## ScCp3 adsorbed on bare Cu(111), molecular adsorption, coverage 1.14 nm⁻²
rev-vdW-DF2 results
remark: partly dissociated, with a bond stretched by over 18%
min. d(C–Cu), adsorbate C to surface Cu: 2.29 Å